Task: estimate the HSE06 result for C$_{6}$H$_{6}$O$_{4}$(001) (P2$_{1}$/m) (outermost layer H, subsurface H, C and 2 H, from the bulk band edges).
Answer: ionization potential (IP) 7.68 eV